MnRuBr6 [C2/m], -0.8% biaxial strain in the (010) plane / r²SCAN+rVV10 / d<sub>max</sub> from Br to its first coordination shell 2.773 angstrom / (010) out-of-plane strain 0.496 %
Au<sub>4</sub>CdHgBr<sub>8</sub> [Amm2] / optB88-vdW (remark: doubtful: it relaxed to a cell whose proportions differ from the given one's by over 8%) / average electron effective mass 0.33 m_0
AgCuIn<sub>2</sub>Te<sub>4</sub> [I-42m] / PBEsol / formation energy -0.22 eV per atom
Ru<sub>2</sub>CoNiSi<sub>4</sub> [Cmmm], +1.5% equibiaxial strain in (010) / TPSS (remark: doubtful: the average over energy may be far from the value at the Fermi level itself, and can even change the other way) / N(E) within ~0.2 eV of E<sub>F</sub> 0.637 states/eV per atom
Hf<sub>3</sub>ZrSb<sub>2</sub>As<sub>2</sub> [P-3m1], 20% unlike-species pairs, P-3m1 ordering / PBEsol / volume per atom 21.3 Å^3/atom
PtFe15 [Pm-3m], -1% uniaxial strain along [001] / MACE-MPA-0 (machine-learned potential) / energy relative to the unstrained structure 0.555 meV atom⁻¹ / σ (uniaxial, tension positive) -1.479 GPa
TiNb<sub>5</sub>B<sub>3</sub> [R3] / PET-OMat-S (machine-learned potential) / Hill shear modulus 43.81 GPa / VRH Young's modulus 120.9 GPa / elastic constant C<sub>11</sub> 303.2 GPa / elastic constant C<sub>12</sub> 113.6 GPa / elastic constant C<sub>13</sub> 96.57 GPa / elastic constant C<sub>33</sub> 288.6 GPa
NiRu<sub>4</sub>Al<sub>5</sub> [P3m1] / PBEsol / volume per atom 13.7 Å^3/atom
AlSH [P1] / rev-vdW-DF2 / D<sub>calc</sub> 1.738 g/cc / average nearest-neighbor distance 1.797 angstrom / lattice parameter a 3.564 angstrom / lattice parameter b 3.564 angstrom / average of the 4 shortest interatomic distances from the Al site 2.387 angstrom
Y<sub>3</sub>ScGa<sub>4</sub>O<sub>12</sub> [Pm] / HSE06+BSE / index of refraction at 589 nm (excitons included) 2.081
Fe3Al [Fm-3m], +1.5% uniaxial strain along [110] / PBEsol+DMFT / largest screened d-shell local moment in the paramagnetic phase 2.202 Bohr magnetons / maximum equal-time d-shell moment 2.531 Bohr magnetons
FeTi2Si2 [C2/m], -1% biaxial strain in the (001) plane / r²SCAN / d<sub>max</sub> from Fe to its first coordination shell 2.308 angstrom / (001) out-of-plane strain 0.560 %